Simulation summary

GW (G₀W₀@PBE) gives ordered BaS₀.₅Te₀.₅ [No. 166] (+1.5% biaxial strain in the (0001) plane) a calculated band gap of 2.83 eV.